{"formula": "monoclinic rubidium cerium manganese oxide (Rb2CeMnO4)", "sg": "#10", "xc": "r2SCAN+U", "mean spins with what they induce (Mn) [μB]": 5}
{"formula": "trigonal Hg3MnO2F6", "sg": "#164", "xc": "r2SCAN+U+rVV10", "mean spins with what they induce (Mn) [μB]": 3}